Formula  Space group  System  observed  Functional  Remark  Result
Ce2AsO2  I4/mmm, tetragonal  -  -  revPBE  -  electronic DOS in a window of about ±0.2 eV centered on the Fermi energy 1.598 states/eV per atom; spin polarisation of the electronic states near the Fermi level 96.71 %; largest local magnetic moment (spin contribution) 0.502 Bohr magnetons
Co3Pd5Ni2  P3m1, trigonal  uniaxially strained by +1.5% along [11-20]  -  PBE  -  electronic DOS in a window of about ±0.2 eV centered on the Fermi energy 1.363 states/eV per atom; spin polarisation of the electronic states near the Fermi level -68.05 %; largest local magnetic moment (spin contribution) 2.018 Bohr magnetons; E_strain 1.656 meV/atom; uniaxial stress (+ tensile, − compressive) 2.535 GPa
Mn6IrNiN2  P4/mmm, tetragonal  external pressure of 10 GPa  -  r2SCAN  -  electronic DOS in a window of about ±0.2 eV centered on the Fermi energy 1.126 states/eV per atom
RuCoNiSi6  P3m1  -  -  vdW-DF-C09  -  electronic DOS in a window of about ±0.2 eV centered on the Fermi energy 0.383 states/eV per atom
In2GaSe2S2  P3m1, trigonal  external pressure of 2 GPa  -  r²SCAN+D3(BJ)  -  electronic DOS in a window of about ±0.2 eV centered on the Fermi energy 0.446 states/eV per atom
ordered Zr0.75Ti0.25Si  Pm, monoclinic  uniaxially strained by -2% along [010]  -  PBEsol  -  electronic DOS in a window of about ±0.2 eV centered on the Fermi energy 0.293 states/eV per atom; E_strain 4.402 meV/atom; uniaxial stress (+ tensile, − compressive) -4.016 GPa
B2 AlPd  Pm-3m, cubic  -  -  SCAN  -  electronic DOS in a window of about ±0.2 eV centered on the Fermi energy 0.298 states/eV per atom; Voigt–Reuss–Hill shear modulus 65.67 GPa; isotropic Young's modulus in the Voigt–Reuss–Hill (VRH) scheme 175.4 GPa; C11 229.8 GPa; C12 151.9 GPa; C44 93.14 GPa
CrTaTe4  P-6m2, hexagonal  -  -  rev-vdW-DF2  doubtful: the cells may be in different spin or electronic states, so their differences needn't come from the stated change  electronic DOS in a window of about ±0.2 eV centered on the Fermi energy 0.801 states/eV per atom
FeNiGe  P6_3/mmc, hexagonal  -  -  LDA (VWN)  -  electronic DOS in a window of about ±0.2 eV centered on the Fermi energy 1.112 states/eV per atom; spin polarisation of the electronic states near the Fermi level -53.87 %; largest local magnetic moment (spin contribution) 2.157 Bohr magnetons
Mo2RhPt  Pmm2  -1.6% biaxial strain in the (100) plane  -  PBEsol  -  electronic DOS in a window of about ±0.2 eV centered on the Fermi energy 0.816 states/eV per atom; E_strain 8.641 meV/atom; mean in-plane stress σ∥ (positive = tensile) -5.808 GPa
Ir6PbGe  P-6m2, hexagonal  -  -  r2SCAN  doubtful  electronic DOS in a window of about ±0.2 eV centered on the Fermi energy 0.569 states/eV per atom
rocksalt LaS  -  external pressure of 0.5 GPa  -  rSCAN  -  electronic DOS in a window of about ±0.2 eV centered on the Fermi energy 0.543 states/eV per atom; average vF 7.377 10⁵ m/s
PbTiNAs  P3m1, trigonal  -  -  LDA  -  electronic DOS in a window of about ±0.2 eV centered on the Fermi energy 0.421 states/eV per atom; average vF 7.481 10⁵ m/s
Bi2CdO4  I4/mmm, tetragonal  external pressure of 4 GPa  -  LAK  -  electronic DOS in a window of about ±0.2 eV centered on the Fermi energy 0.047 states/eV per atom
SnSTe  -  sheet  -  PBE  -  electronic DOS in a window of about ±0.2 eV centered on the Fermi energy 0.279 states/eV per atom
Ge5C3  Pm, monoclinic  -  -  GFN1-xTB (tight binding)  -  electronic DOS in a window of about ±0.2 eV centered on the Fermi energy 0.024 states/eV per atom
HfV3Si4  Pm, monoclinic  at the lattice parameters of HfTi3Si4  -  PBEsol  -  electronic DOS in a window of about ±0.2 eV centered on the Fermi energy 0.863 states/eV per atom
Hf2N  P4_2/mnm, tetragonal  -  -  PBEsol  -  electronic DOS in a window of about ±0.2 eV centered on the Fermi energy 0.418 states/eV per atom
SnWS2Se2  P3m1  -  -  LDA  -  electronic DOS in a window of about ±0.2 eV centered on the Fermi energy 0.261 states/eV per atom
MnFe  P4/nmm, tetragonal  -  -  LDA  -  electronic DOS in a window of about ±0.2 eV centered on the Fermi energy 1.450 states/eV per atom; average vF 1.928 10⁵ m/s; spin polarisation of the electronic states near the Fermi level 41.97 %; largest local magnetic moment (spin contribution) 2.050 Bohr magnetons
WSiC2  P3m1, trigonal  ε_biax = +1.5% in the (0001) plane  -  PBEsol  -  electronic DOS in a window of about ±0.2 eV centered on the Fermi energy 0.254 states/eV per atom; average vF 4.683 10⁵ m/s; E_strain 7.340 meV/atom; mean in-plane stress σ∥ (positive = tensile) 6.798 GPa
Fe7Ir  P-6m2, hexagonal  external pressure of 4 GPa  -  LDA  -  electronic DOS in a window of about ±0.2 eV centered on the Fermi energy 1.178 states/eV per atom
ScTaSe2Te2  P3m1  -  -  PBE+D3(BJ)  doubtful: the k-mesh, or the interpolation on it, may be too coarse  electronic DOS in a window of about ±0.2 eV centered on the Fermi energy 0.652 states/eV per atom
In2MnFeO6  P-6m2, hexagonal  -  -  LDA  doubtful  electronic DOS in a window of about ±0.2 eV centered on the Fermi energy 0.099 states/eV per atom; spin polarisation of the electronic states near the Fermi level -37.82 %
Ca3Hg3As2P  P-6  -  -  PBE  -  electronic DOS in a window of about ±0.2 eV centered on the Fermi energy 0.377 states/eV per atom
MoRu  P-6m2, hexagonal  -  -  PBE  -  electronic DOS in a window of about ±0.2 eV centered on the Fermi energy 0.925 states/eV per atom; average vF 4.935 10⁵ m/s; E − E(P-3m1) -53.23 meV/atom
Cr2ZrCN2  I4mm, tetragonal  ε_biax = -1.2% in the (001) plane  -  r²SCAN+rVV10  -  electronic DOS in a window of about ±0.2 eV centered on the Fermi energy 0.403 states/eV per atom; spin polarisation of the electronic states near the Fermi level 64.38 %; largest local magnetic moment (spin contribution) 2.823 Bohr magnetons
Sb2RuAlO6  C2/m, monoclinic  external pressure of 3 GPa  -  LDA  -  electronic DOS in a window of about ±0.2 eV centered on the Fermi energy 0.383 states/eV per atom
ordered TaTe1.5Se0.5  -  freestanding sheet  -  LDA  -  electronic DOS in a window of about ±0.2 eV centered on the Fermi energy 0.695 states/eV per atom
high-temperature hexagonal CsCuCl3  -  -  CsCuCl3 (hexagonal, P6122): ordered moment 0.58 μB (for Cu, 4.2 K)  LDA  -  electronic DOS in a window of about ±0.2 eV centered on the Fermi energy 1.294 states/eV per atom; largest local magnetic moment (spin contribution) 0.000 Bohr magnetons
Ta2WMo2  I4mm, tetragonal  (001)-plane biaxial strain: +1.5%, cell clamped out of plane  -  WC  -  electronic DOS in a window of about ±0.2 eV centered on the Fermi energy 0.522 states/eV per atom
TiAlAs  Fdd2, orthorhombic  ε_biax = +1.2% in the (001) plane  -  PBEsol  -  electronic DOS in a window of about ±0.2 eV centered on the Fermi energy 0.363 states/eV per atom